Simulation summary

| compound | symmetry | theory | result |
|---|---|---|---|
| Mo2NbZrN4 | Pmm2, #25 | AM05 | computed band gap 0.00 eV |
| Cd2GeTe4 | I-4, #82 | r²SCAN | formation energy -0.34 eV/atom |